1. In<sub>3</sub>AuTi<sub>4</sub> in #123: PET-OMAD-S (machine-learned potential) (remark: without LO-TO splitting) highest optical phonon frequency at Γ 232 1/cm
2. BaCrS3 in P63/mmc: SevenNet-l3i5 (machine-learned potential) (remark: without LO-TO splitting) highest optical phonon frequency at Γ 350 1/cm
3. RuV<sub>8</sub> in #139: MACE-MPA-0 (machine-learned potential) (remark: without LO-TO splitting) highest optical phonon frequency at Γ 297 1/cm
4. CuPdHf in #123: DFT-PBEsol (remark: without LO-TO splitting) highest optical phonon frequency at Γ 186 1/cm
5. Pt3SeS5 in Cm: rVV10 (remark: without LO-TO splitting) highest optical phonon frequency at Γ 328 1/cm
6. LaYCu2 in Fm-3m: DFT-PBEsol (remark: without LO-TO splitting) highest optical phonon frequency at Γ 131 1/cm
7. CrRbSe<sub>2</sub> in #166: PET-OMat-S (machine-learned potential) (remark: without LO-TO splitting) highest optical phonon frequency at Γ 248 1/cm
8. Rh<sub>2</sub>Ir<sub>7</sub>La<sub>3</sub> in #166: DFT-PBEsol (remark: without LO-TO splitting) highest optical phonon frequency at Γ 249 1/cm
9. Zn<sub>4</sub>Pt<sub>5</sub>Zr in #123: PET-OMAD-S (machine-learned potential) (remark: without LO-TO splitting) highest optical phonon frequency at Γ 214 1/cm
10. Al<sub>2</sub>AuPtCa in #129: DFT-PBEsol (remark: without LO-TO splitting) highest optical phonon frequency at Γ 339 1/cm
11. Pd<sub>8</sub>Pt<sub>3</sub>Mg<sub>2</sub> in #2: EAM (force field) (remark: without LO-TO splitting) highest optical phonon frequency at Γ 369 1/cm
12. NiCo<sub>3</sub>SiGe in #31: DFT-PBEsol (remark: without LO-TO splitting) highest optical phonon frequency at Γ 399 1/cm
13. In<sub>6</sub>Zr<sub>5</sub>Hf in #71: DFT-PBEsol (remark: without LO-TO splitting) highest optical phonon frequency at Γ 200 1/cm
14. TiRh2Al in I4/mmm: DFT-PBEsol (remark: without LO-TO splitting) highest optical phonon frequency at Γ 329 1/cm
15. CaYAgAl in F-43m: DFT-PBEsol (remark: without LO-TO splitting) highest optical phonon frequency at Γ 232 1/cm
16. ordered W<sub>0.8</sub>Mo<sub>0.2</sub>S<sub>1.2</sub>Te<sub>0.8</sub> in #8: PET-MAD-S 1.6+D3(BJ) (machine-learned potential) (remark: without LO-TO splitting) highest optical phonon frequency at Γ 399 1/cm
17. Y6GaTe5 in C2/m: PET-OMat-S (machine-learned potential) (remark: without LO-TO splitting) highest optical phonon frequency at Γ 199 1/cm
18. Ca<sub>2</sub>SrBa<sub>3</sub> in #123: WC (remark: without LO-TO splitting) highest optical phonon frequency at Γ 133 1/cm
19. ZrTiNbN3 in I4mm: PET-OMat-S (machine-learned potential) (remark: without LO-TO splitting) highest optical phonon frequency at Γ 607 1/cm
20. HgZn2Te3 in Imm2: Stillinger-Weber (force field) (remark: without LO-TO splitting) highest optical phonon frequency at Γ 271 1/cm
21. ordered ZrIn<sub>0.5</sub>Al<sub>0.5</sub> in #47: DFT-PBEsol (remark: without LO-TO splitting) highest optical phonon frequency at Γ 268 1/cm
22. AuRbCsP in #40: PET-MAD-S 1.6 (machine-learned potential) (remark: without LO-TO splitting) highest optical phonon frequency at Γ 285 1/cm
23. ZnCuPdCa in #160: DFT-PBEsol (remark: without LO-TO splitting) highest optical phonon frequency at Γ 228 1/cm
24. Pb<sub>4</sub>AsI<sub>5</sub> in #12: DFT-PBEsol (remark: without LO-TO splitting) highest optical phonon frequency at Γ 146 1/cm